Computed values

Formula & Case & Method & Remark & Result \\
\hline
cubic AlP & Si$_\text{i}$ center & r2SCAN meta-GGA & this charge state isn't settled & d$_{min}$(Si–P), q = +3 2.26 angstrom; d$_{min}$(Si–Al), q = +2 2.54 angstrom; d$_{min}$(Si–P), q = +1 2.26 angstrom; d$_{min}$(Si–P), q = 0 2.27 angstrom \\
GaP & Si$_\text{i}$ center & DD-RSH-CAM & the guest may have taken a host atom's site; this charge state isn't settled & d$_{min}$(Si–P), q = +3 2.25 angstrom \\